DFT results

Crystal, Symmetry, System, Method, Calculated energy band gap [eV]
CuCl, -, sheet, PBEsol+D3, 1.6
tetragonal ordered Sn0.125Si0.375Ge0.5, P-4m2, +1.6% uniaxial strain along [001], HSE06@PBE, 0.8